{"compound": "Sr3Ga2P4", "space_group": "C2/c", "system": "(101) surface", "method": "r2SCAN+rVV10", "ionization energy [eV]": 3.88}
{"compound": "LaNi2Rh3", "space_group": "P6/mmm", "method": "r2SCAN meta-GGA", "mean atomic volume [Å³ per atom]": 16.0}